Simulation summary

- Rh/Rh(100), single adatom: r2SCAN+rVV10 (remark: the program warned about an electronic state) shortest adatom–Rh bond length at the global-minimum site 2.51 Å, vertical distance above the outermost atom of the clean surface, at the minimum-energy site 1.66 Å, Bader charge at the most stable site 0.00 e, absolute value of the Hirshfeld-projected spin moment on the adatom, most stable site 0.93 μB
- lone Ru adatom on Ru(0001) capped with one pseudomorphic Rh monolayer: r2SCAN+rVV10 (remark: the added element's arrangement is assumed) nearest Rh neighbor distance in the transition-state geometry of the most favorable hop 2.41 Å, elevation above the unadsorbed surface's outermost atom at the activated state of the easiest hop 1.93 Å, QTAIM (Bader) charge at the saddle point of the lowest-barrier hop 0.24 e, magnitude of the Hirshfeld atomic spin population N↑ − N↓ of the adatom at the easiest hop's saddle point 2.60 μB
- single Mo adatom on one layer of pseudomorphic Rh on Cu(111): PBEsol (remark: the added element's arrangement is assumed) shortest adatom–Rh bond length at the global-minimum site 2.27 Å, vertical distance above the outermost atom of the clean surface, at the minimum-energy site 1.93 Å, Bader charge at the most stable site 0.72 e, absolute value of the Hirshfeld-projected spin moment on the adatom, most stable site 0.00 μB, hcp versus fcc hollow energy difference, hcp minus fcc -0.249 eV